ZrSi2-type hafnium disilicide by PET-OMAD-S (machine-learned potential) (remark: without LO-TO splitting) => highest Γ-point phonon frequency 438 cm^-1